Simulation summary

Task: estimate the GGA-PBEsol result for FePdNi2 (1 0 0) [I4/mmm] (5.4 Å thick film).
Answer: net magnetization 1.2 μ_B/atom

Task: estimate the GGA-PBE result for a (10-10) thin film of NbN (approximately 8 Å thick, with Mo on the outermost Nb sites).
Answer: net magnetization 0.2 μ_B/atom

Q: What does GGA-PBEsol give for FeCoPd (1 1 0) [I4mm] (7.8 Å thick film)?
A: The net magnetization is 1.7 μ_B/atom.

Task: estimate the PBE+D3(BJ) result for a 2D sheet of VSnSe4 [P2/m] (1-layer).
Answer: net magnetization 0.1 μ_B/atom

Q: What does GGA-PBE give for LiCoF4 (0 1 0) [P2_1/c] (9.6 Å thick film) (remark: not the ground state)?
A: The net magnetization is 0.7 μ_B/atom.

Task: estimate the GGA-PBEsol result for GdCuAl3 [I4mm].
Answer: net magnetization 1.4 μ_B/atom

Q: What does r²SCAN give for a 2D sheet of NiClBr [R3m] (1-layer)?
A: The net magnetization is 0.7 μ_B/atom.

Task: estimate the GGA-PBEsol result for NiPt (1 0 0) [C2/m] (8.7 Å thick film).
Answer: net magnetization 0.6 μ_B/atom